First-principles data

Crystal & System & Functional & Remark & Result \\
\hline
melt-quenched amorphous InGaZnO₄ (quench rate 270 K/ps) & Ga atom (neighbours O at 1.84, 1.86, 2.01 and 2.13 Å; H at 1.65 Å; nearest metal Zn at 3.00 Å; 1.65 Å from the defect) at an O vacancy holding two H (charge +2; as one H on metal and a hydroxyl; the missing O was bonded to 2 In, 1 Ga and 1 Zn; nearest metals Ga at 1.7 Å, Zn at 2.2 Å, In at 2.3 Å, In at 2.3 Å and In at 3.7 Å) & LAK on r2SCAN geometries & such values missed their lab check; a learned potential made the glass & NQCC C_Q for Ga-71 -20.0 MHz; asymmetry η_Q of the quadrupole coupling tensor 0.60 \\
amorphous In-Ga-Zn oxide (In:Ga:Zn = 1:3:2) & Ga atom (bonded to 5 O at 1.88 to 1.97 Å), defect-free, quenched sample 5 & HSE06 on r2SCAN geometries & such values missed their lab check; a learned potential made the glass & NQCC C_Q for Ga-71 11.5 MHz \\